Simulation summary

pristine Ir(111), surface Ir atom (bonded to H and 9 Ir; level with the adsorbate-free surface's top heavy atom; one of 3 alike) beside reacted B2H6 (split into B2H3 (on Ir) and 3 × H (on Ir)), adsorbed at an areal density of 0.98/nm² by r2SCAN+rVV10 (remark: other products may be lower) → bond length Ir-H 1.91 Å, shortest bond length Ir-Ir 2.66 Å, longest bond length Ir-Ir 2.79 Å